Calculated properties

Crystal  Space group  System  Theory  Remark  Result
CrMnP2S6  C2  +0.5% biaxial strain in the (001) plane  rev-vdW-DF2  doubtful: the average over energy may be far from the value at the Fermi level itself, and can even change the other way  near-Fermi-level density of states (DOS, window half-width ≈ 0.2 eV) 0.225 states/eV per atom; degree of spin polarisation around EF -88.18 %
WVO4  Cmmm  -  revTPSS  -  magnetic moment per atom 0.4 μB/atom